| compound | method | remark | result |
|---|---|---|---|
| SrSn0.25Ti0.75O3/KTaO3 on KTaO3(001) | a dielectric-dependent hybrid+SOC | this method failed a lab check: barrier for electrons | barrier height for electrons going from the first layer to the second layer -0.110 eV |
| interface of β-Al1.25In0.25Ga0.5O3 with β-(AlxGa1−x)2O3 (x = 0.125), coherently strained to (010)-oriented β-Al1.25In0.25Ga0.5O3 | a dielectric-dependent hybrid+SOC | - | barrier height for electrons going from the first layer to the second layer -0.486 eV; calculated band gap E_g of the first layer 6.031 eV; calculated band gap E_g of the second layer 5.378 eV |
| interface of InxAl1−xSb (x = 0.875) with InxGa1−xSb (x = 0.75), coherently strained to (001)-oriented In0.875Al0.125Sb | HSE06+SOC | a layer has next to no gap | barrier height for electrons going from the first layer to the second layer -0.233 eV; barrier height for holes going from the first layer to the second layer -0.084 eV; calculated band gap E_g of the first layer 0.305 eV; calculated band gap E_g of the second layer -0.011 eV |
| In0.25Ga0.75As0.1875Sb0.8125/InAs on InAs(001) | HSE06+SOC | - | barrier height for electrons going from the first layer to the second layer -0.607 eV; barrier height for holes going from the first layer to the second layer 0.562 eV; calculated band gap E_g of the first layer 0.344 eV; calculated band gap E_g of the second layer 0.300 eV |